First-principles data

CH2CHCH on O-precovered Mo(110) (9.1 O/nm²), in-plane cell area 1.75 nm² by RPBE//rev-vdW-DF2 (remark: the same calculation in rev-vdW-DF2 missed its lab check on clean surfaces; the clean surface's cell may differ in width) -> change in adsorption energy from the clean surface (positive if weaker) 1.19 eV
Ru(acac)(CO)2 adsorbed on Ru(0001) precovered with 15.7 Si per nm², 1.59 nm² cell, acac: acetylacetonate by r2SCAN+rVV10//rev-vdW-DF2 (remark: the same calculation in rev-vdW-DF2 missed its lab check on clean surfaces; the search may have missed a lower arrangement of the layer; it binds differently on the clean surface) -> change in adsorption energy from the clean surface (positive if weaker) 0.13 eV